Calculated properties

With DFT-r2SCAN, we obtain for Ti2W2Co2CuPt (space group Fmmm, #69) a volume of 13.6 Å³/atom.